- Si(100)-(2×1), with one H on each dimer atom versus amorphous Si3N4 with 4.3 NH2 and 4.3 NH per nm², initial uptake of SiH2I2 with no inhibitor, P<sub>prec</sub> = 10 Pa: transition-state theory on r2SCAN+rVV10 (no better than guessing on published processes) (remark: this method missed its lab check on sticking probabilities; first steps on ideal surfaces, not a film's selectivity; one patch of a glass that a learned potential made; the limits are for a further step that takes 1 s or no time; the slab has a lower form; this approach missed its lab check on selectivity; uptake on H-terminated Si is rough) lower limit of log10 of the uptake rate on H-terminated Si over that on Si3N4 (250 °C) -15.0, lower limit of log10 of the uptake rate on H-terminated Si over that on Si3N4 (400 °C) -11.2, lower limit of log10 of the uptake rate on H-terminated Si over that on Si3N4 (550 °C) -8.8, upper limit of log10 of the uptake rate on H-terminated Si over that on Si3N4 (250 °C) -13.2, upper limit of log10 of the uptake rate on H-terminated Si over that on Si3N4 (400 °C) -9.8, upper limit of log10 of the uptake rate on H-terminated Si over that on Si3N4 (550 °C) -7.6